DFT results

Crystal, Symmetry, System, Functional, Remark, Result, experiment
trigonal Co4 Ni1 Pd1, "P3m1, No. 156", "(11-20) facet, slab thickness = 5.1 Å", DFT-r2SCAN, doubtful, spin polarisation near the Fermi level -62.65 %, -
α-titanium, "P63/mmc, No. 194", "substitutional gallium, 2.08% Ga doping", DFT-PBEsol, -, DOS within ~0.4 eV of E_F 1.247 states/eV per atom, -
monoclinic Br1 H1 In1, "C2/m, No. 12", "(001) facet, slab thickness = 8.9 Å", DFT-r2SCAN, -, IP 5.7 eV, -
trigonal C6 Cr3 Mo2 W1, "P3m1, No. 156", -, DFT-r2SCAN, -, DOS within ~0.4 eV of E_F 0.285 states/eV per atom, -
triclinic Ag10 Cu1 Pd7, "P1, No. 1", widely separated impurity pair, r2SCAN+SOC, doubtful: it includes the strain energy of another functional's geometry, pair interaction energy E_int (negative values indicate attraction) 0.081 eV, -
orthorhombic Al2 As3 In1, "Cmc21, No. 36", -, SevenNet-0 (machine-learned potential), -, atomic volume 25 A^3/atom, -
tetragonal Mg2TiO4 (magnesium orthotitanate), "P4122, No. 91", "substitutional gallium on the titanium site, substitution level 1/4", DFT-PBEsol, -, calculated largest energy gap near the Fermi level 3.371 eV; calculated HOMO-LUMO gap 0.000 eV, -
hexagonal Cu4 Hf3 Si2, "P-62m, No. 189", "(10-10) facet, slab thickness = 5.4 Å", DFT-r2SCAN, -, ⟨d_NN⟩ 2.482 Å; separation of the film's two opposite outermost atomic planes 4.218 Å; min. internuclear distance 2.437 Å, -
tetragonal Al3 Fe4 Mn1, "P4/mmm, No. 123", "(110) facet, slab thickness = 9.9 Å", DFT-PBEsol, -, surface formation energy 2.5 J/m2, -
CaPt4Ga6, P-6m2, -, r2SCAN+SOC, -, DOS within ~0.4 eV of E_F 0.360 states/eV per atom, -
CuNbO3, P-1, "Ag substituting for Cu, 1 in 6", DFT-r2SCAN, -, calculated largest energy gap near the Fermi level 1.326 eV; calculated HOMO-LUMO gap 1.326 eV, undoped CuNbO3 (C2/m): band gap = 2.0 eV (approximate value)
In5GaAlP7, R3m, "neutral Al-on-P antisite (site 3 of 7), 42-atom cell", DFT-PBEsol, doubtful, total magnetization of the cell 0.239 Bohr magnetons; maximum spin magnetic moment on a single atom 0.031 Bohr magnetons, -
trigonal Mg2 Pd3 Sn1, "P-3m1, No. 164", "(10-10) facet, slab thickness = 7.8 Å", DFT-HSE06, -, calculated energy gap 0.0 eV, -
orthorhombic Au1 Ga1 Se2, "Pna21, No. 33", -, DFT (LDA), -, calculated E_g (direct) 1.030 eV, -
monoclinic Cd1 In11 Sc2 Y2, "Cm, No. 8", widely separated impurity pair, DFT-HSE06, -, DOS within ~0.4 eV of E_F 0.365 states/eV per atom, -
tetragonal Nb1 Si8 W3, "P4/mmm, No. 123", "substitutional zinc on the silicon site (site 4 of 4), substitution level 1/32", DFT-HSE06, -, DOS within ~0.4 eV of E_F 0.170 states/eV per atom, -
MgSc2Pd3, P4/mmm, "neutral Sc vacancy, 24-atom cell", r2SCAN+rVV10, -, DOS within ~0.4 eV of E_F 0.524 states/eV per atom, -
orthorhombic ordered Hg0.5Zn0.5Te, "Pna21, No. 33", "neutral tellurium vacancy defect (site 1 of 2), periodic cell with 32 atoms", DFT-HSE06, -, calculated largest energy gap near the Fermi level 1.428 eV; calculated HOMO-LUMO gap 1.428 eV, -
orthorhombic In4 Ni1 Pd1, "Fmmm, No. 69", "neutral nickel self-interstitial, periodic cell with 24 atoms", DFT-PBEsol, -, DOS within ~0.4 eV of E_F 0.448 states/eV per atom, -
cubic As1 Co1 Ni1, "F-43m, No. 216", "(110) facet, slab thickness = 5.7 Å", DFT-HSE06, doubtful, work function φ 4.6 eV, -
rock-salt ZrN, Fm-3m, "Pd substituting for Zr, 1 in 16", r2SCAN+rVV10, -, DOS within ~0.4 eV of E_F 0.310 states/eV per atom, -
chalcopyrite zinc germanium arsenide, "I-42d, No. 122", "substitutional sodium on the zinc site, substitution level 1/8", DFT-r2SCAN, -, substitution energy 1.4 eV, -
rhombohedral Ge1 N8 Si2 Sn3, "R3m, No. 160", "substitutional phosphorus on the nitrogen site (next to 2 Si and 2 Sn), substitution level 1/16", DFT-HSE06, -, calculated largest energy gap near the Fermi level 0.656 eV; calculated HOMO-LUMO gap 0.656 eV, -
Li2BrI, Cm, "(010) surface, 4.3 Å film", PET-OMat-S+D3(BJ) (machine-learned potential), -, surface formation energy 0.2 J/m2, -
monoclinic ordered HfS1.5Te0.5, "Pm, No. 6", "sheet, layer count 1", HISS+SOC, doubtful: this k-mesh is coarse for a metal, electron affinity χ 4.8 eV, -
monoclinic Ag5 Al2 Au5, "C2/m, No. 12", "substitutional mercury on the aluminum site, substitution level 1/6", DFT-HSE06, -, DOS within ~0.4 eV of E_F 0.237 states/eV per atom, -
monoclinic Be1 Hg5 Te6, "Cm, No. 8", "substitutional silver on the mercury site (site 1 of 3), substitution level 1/15", SOGGA, -, substitution energy 0.5 eV, -
orthorhombic Al5 Co1 Sc3, "Amm2, No. 38", "neutral aluminum vacancy defect (6-fold site), periodic cell with 36 atoms", DFT-r2SCAN, -, displacement d_max of the most displaced host atom 0.607 Å, -
Ag2HPO4, P3112, -, DFT-HSE06, -, calculated largest energy gap near the Fermi level 2.928 eV; calculated HOMO-LUMO gap 2.928 eV, -
triclinic ordered Hf0.75Zr0.25Se2, "P1, No. 1", -, DFT-r2SCAN, -, ρ 7.599 g/cm³; ⟨d_NN⟩ 2.642 Å; cell parameter a 6.371 Å; unit-cell edge length b 6.461 Å; unit cell dimension c 6.680 Å; average distance from Zr to its 7 nearest neighbors 2.764 Å, -
monoclinic Br6 Na3 V1, "C2, No. 5", "(100) facet, slab thickness = 13.4 Å", DFT-r2SCAN, -, surface formation energy 0.2 J/m2, -
Na2Pb2S3, C2/m, -, DFT-PBEsol, -, atomic volume 28 A^3/atom, -